Computed values

polar orthorhombic (Pca21) HfO2 with Si on 6.25% of the cation sites, (001) film at -1% biaxial strain, one quasi-random Hf30Si2O64 cell, single domain, axis 1 the long one and 3 along the polarization as counted from fluorite / DFT-r2SCAN (remark: not checked against measurements) / elastic tensor component C11 319 GPa / elastic tensor component C22 395 GPa / elastic tensor component C33 402 GPa / elastic tensor component C23 139 GPa / elastic tensor component C13 84 GPa / elastic tensor component C12 137 GPa
surface reaction AlF(ads) + H(ads) → Al(ads) + HF(ads) on Rh(211) / r2SCAN+rVV10//rev-vdW-DF2 (remark: the same calculation in rev-vdW-DF2 missed its lab check; the slab's lower magnetic state isn't used) / barrier height from the separately adsorbed reactants 2.08 eV